Formula & Symmetry & System & Method & Remark & Electron affinity [eV] \\
\hline
monoclinic ZrSnS$_{4}$ & P2/m, monoclinic & two-dimensional structure, 3-layer stack & r²SCAN+rVV10 & - & 6.41 \\
Si6As5P & - & sheet & PBE+D3(BJ) & doubtful & 3.78 \\